Simulation summary

HSE06 + SOC predicts that S for Ge in the film (site 3, with 4 Ti and 3 Si as neighbours) at a contact of amorphous Ti0.50(Si,Ge)0.50 on Si0.5Ge0.5, wide sample 3 has a segregation energy from the bulk of -2.30 eV and a shift of the electron barrier of -0.047 eV.
HSE06 + SOC gives substitutional Sb on Si site 4 (4 Ti and 3 Si neighbors) in layer 1 of the a-Ti0.50Si0.50/Si interface (sample 1) a segregation energy from the bulk of -1.16 eV and a shift of the electron barrier of 0.051 eV.